Simulation summary

DD-PBE0 on HSE06 geometries predicts that a Cr<sub>Ti</sub> center in rutile TiO<sub>2</sub> (space group #136) (charge -1, spin 3/2, about D2h symmetry, nucleus: Cr with 6 O at 1.98 to 2.00 Å, part of the defect and with the most spin) (remark: transition-metal guests' couplings missed their lab check; the orbital term is left out, and may be large) has an A<sub>iso</sub>(⁵³Cr) of 29.0 MHz and an anisotropic hyperfine constant b of ⁵³Cr (A∥ = a + 2b) of 0.92 MHz.